formula & symmetry & system & theory & remark & result \\
\hline
gas-phase abstraction Pt(CH3)3Cp + H → Pt(CH2)(CH3)2Cp + H2 & - & - & PBE0-D3(BJ)//ωB97X-D3(BJ) & the same calculation in ωB97M-V missed its lab check on activation energies & enthalpy of the doublet transition state relative to the separated reactants at 298 K 14.5 kJ mol⁻¹ \\
CoSi & P213 & free-standing 0.59 nm diameter [111] nanowire, 20 atoms per repeat, as Co10Si10 & PBEsol on rescaled r2SCAN geometries & a lower magnetic state may have been missed & largest atomic moment, m$_{max}$ 1.22 μB; lowest site magnetic moment (largest moment taken as positive) -0.02 μB; sum of local magnetic moments per 20-atom cell 6.16 μB \\
the reaction Mo((CH3)3CN)(N(CH3)2)2* → Mo(N(CH3)2)2* + (CH3)3CN* on Si-terminated hexagonal MoSi2(10-11) & - & - & RPBE//rev-vdW-DF2 & the saddle has no imaginary mode on a rigid slab & forward activation barrier from the adsorbed reactant 0.44 eV \\
interstitial O at the Σ7 (321)[-111] symmetric tilt grain boundary in CsCl-type RuAl & - & 1.0 solute atoms per nm² & PBEsol & not checked against measurements & segregation energy relative to the equivalent site in bulk RuAl (negative if bound), most stable site -1.02 eV \\
bare C54-TiSi2(001) & - & reaction Hf(OtBu)4 → Hf(OtBu)3* + OtBu* (Hf(OtBu)4 = tetrakis(tert-butoxo)hafnium), 1.57 nm² cell, gas at 10 Pa & transition-state theory on optB88-vdW//r2SCAN+rVV10 & r2SCAN+rVV10 missed its lab check on sticking probabilities; the saddle may be that of another motion; the slab has a lower form & log10 of the forward rate constant from the adsorbed state (s⁻¹) at 250 °C 6.5 \\
amorphous Al$_2$O$_3$ film on amorphous InGa$_3$Zn$_2$O$_8$ & - & O atom (bonded to 1 H at 0.99 Å, 1 Ga at 1.96 Å and 1 Zn at 2.21 Å; bonded to the added H; 4.0 Å into the amorphous InGa3Zn2O8 from the interface) at W on Ga's site with added H (charge +3; spin moment 1 μB; 2.7 Å into the amorphous InGa3Zn2O8 from the interface) in a stack & r2SCAN ΔSCF on HSE06 geometries & atoms' shifts narrowly missed their lab check; one small model of the interface; the mean of any spin-split line; includes a wider rearrangement of the stack; a lower structure may be missing & oxygen 1s binding energy minus its average over the interior of the amorphous InGa$_3$Zn$_2$O$_8$ lacking the defect 1.74 eV \\
bare Ru(0001) & - & reaction RuCp2 → C10H9Ru* + H* (by C-H scission; RuCp2 = bis(cyclopentadienyl)ruthenium) at a full inhibitor layer of 3-hexyne (bound by hexyne → C6H9* + ½ H2; 3.2 per nm²), less one molecule per cell,, 1.57 nm² cell, gas at 10 Pa & transition-state theory on rev-vdW-DF2//r2SCAN+rVV10 & not checked against measurements; an unconfirmed saddle; assumes that the H is carried off; with estimated vibrations & log10 of the net turnover frequency in s⁻¹ at 150 °C, neglecting competing reactions -9.3; log10 of the net turnover frequency in s⁻¹ at 250 °C, neglecting competing reactions -7.6; log10 of the net turnover frequency in s⁻¹ at 350 °C, neglecting competing reactions -6.4 \\
In-Gd co-doped wurtzite AlN with 12.5% In and 12.5% Gd on the cation sites & - & stress-free, one quasi-random Al36In6Gd6N48 cell & HSE06 & this method missed its lab check; 4f levels left out & theoretical bandgap energy (counting any defect levels) 3.81 eV \\
amorphous In-Ga-Zn-O (In:Ga:Zn = 2:1:2) & - & Ga atom (bonded to 5 O; 2.96 Å from the defect) at interstitial H (charge -1; as H on metal; nearest metals In at 1.8 Å, In at 2.0 Å, In at 3.0 Å, Ga at 3.0 Å and Zn at 3.2 Å) & HSE06 on r2SCAN geometries & such values missed their lab check; a learned potential made the glass; usually not the lowest form at this charge & C_Q(⁷¹Ga) 26.6 MHz \\
2H-MoSe$_2$ (space group P63/mmc) with Cl replacing 2.08% of the Se atoms (6.7×10²⁰ cm⁻³) & - & bulk layered crystal, periodic array of neutral dopants, at the undoped r2SCAN+rVV10 lattice & r2SCAN+rVV10 & not checked against measurements; rough, as the carriers share unlike valleys & average linear lattice strain if the cell were allowed to relax -0.122 %; c-axis lattice strain upon cell relaxation -0.181 %; fractional change in lattice spacing normal to c if the supercell were relaxed -0.093 %; dopant lattice expansion coefficient β = (Δa/a)/N -1.82 Å³; theoretical change in E$_g$ due only to the lattice strain from the dopants -0.007 eV \\
ordered Ga$_{0.125}$Al$_{0.875}$N & Cm & phosphorus on the nitrogen site, an ordered alloy, on the 2a site with 3 Al + 1 Ga neighbours at a mean 1.91 Å & DD-RSH-CAM & - & minimum P–N interatomic distance in charge state +6 1.70 Å; displacement of P from the lattice site in charge state +6 1.65 Å; minimum P–Al interatomic distance in charge state +1 2.21 Å; displacement of P from the lattice site in charge state +1 0.00 Å; minimum P–Al interatomic distance in charge state 0 2.19 Å; displacement of P from the lattice site in charge state 0 0.04 Å \\
hydroxylated m-ZrO$_2$($\bar{1}$11) with 4.5 bridging OH/nm² & - & reaction MoO2Cl2 → MoO2Cl* + Cl*, 1.33 nm² cell, gas at 10 Pa & transition-state theory on ωB97M-V//r2SCAN+rVV10 & r2SCAN+rVV10 missed its lab check on sticking probabilities; includes a rearrangement of the surface; other bonds change too; the product can fall back, so it assumes a further step that takes 1 s; with estimated vibrations & log10 of the net turnover frequency in s⁻¹ at 150 °C, neglecting competing reactions -1.1; log10 of the net turnover frequency in s⁻¹ at 250 °C, neglecting competing reactions -1.0; log10 of the net turnover frequency in s⁻¹ at 350 °C, neglecting competing reactions -0.9; log10 of the net turnover frequency in s⁻¹ at 450 °C, neglecting competing reactions -0.8 \\
gas-phase reaction between MoOCl$_4$ and SiH$_3$ yielding MoOCl$_3$ and SiH$_3$Cl by abstraction & - & - & r2SCAN-D4//ωB97X-D3(BJ) & the same calculation in ωB97M-V missed its lab check on transition metals' reaction enthalpies & 298 K reaction enthalpy -211.9 kJ mol⁻¹ \\
IGZO (InGaZnO$_4$) & P2/m & vanadium on the gallium site, with its cations ordered, in its lowest form at each charge & r2SCAN & not checked against measurements & P$_{min}$ (q = +2, E$_F$ at VBM), lowest principal value of the elastic dipole tensor P$_{ij}$ (P > 0 for expansion) 0.3 eV; second-largest principal value of the elastic dipole tensor P$_{ij}$ at q = +2 with the Fermi level at the valence band edge (positive sign for expansion) 3.6 eV; largest elastic dipole eigenvalue at charge +2, Fermi energy at the valence-band maximum (positive if the lattice expands) 12.5 eV \\
pristine Si(100) in the p(2×2) buckled-dimer reconstruction after an uptake of 1.7 F atoms nm⁻² & - & recoil ejection of F from the surface, kick along the outward normal to the F atom, which has 1 F-Si bond to the surface and is outermost, 1.18 nm² cell at 0 K & r2SCAN molecular dynamics & this method missed its lab check on differences between elements' cohesive energies; from the kinematics of one elastic head-on hit from behind, so not a sputtering threshold & minimum He ion energy needed to transfer the threshold recoil energy 11.6 eV; minimum Ne ion energy needed to transfer the threshold recoil energy 6.69 eV; minimum Ar ion energy needed to transfer the threshold recoil energy 7.65 eV; minimum Kr ion energy needed to transfer the threshold recoil energy 11.1 eV; minimum Xe ion energy needed to transfer the threshold recoil energy 15.1 eV; minimum incident electron energy to transfer the threshold recoil energy 54.9 keV \\
single Mn atom on Se-deficient freestanding monolayer 1T-HfSe$_2$, one Se atom removed from the top surface & - & - & HSE06+rVV10 on r2SCAN+rVV10 geometries & not checked against measurements & penetration barrier from above, relative to the landing site 1.68 eV; through-sheet diffusion barrier from below, starting at the landing site 1.26 eV \\